First-principles data

Calculations on Lu5Pd2Bi in #140 with r2SCAN+rVV10 yield a max. eigenvalue of the ωp tensor of 2.32 eV and a plasma frequency spread Δωp (max − min) of 0.25 eV. With r2SCAN+rVV10, we obtain for La4H9 in I4/mmm a max. eigenvalue of the ωp tensor of 3.09 eV and a plasma frequency spread Δωp (max − min) of 1.31 eV. Calculations on Ni2SbTe2 in #166 with r2SCAN+rVV10 yield a max. eigenvalue of the ωp tensor of 6.35 eV and an average in-plane plasma frequency of 6.35 eV. Calculations on Li5Pt2 in P4/mbm with r2SCAN+rVV10 yield a max. eigenvalue of the ωp tensor of 8.15 eV and a plasma frequency spread Δωp (max − min) of 4.85 eV.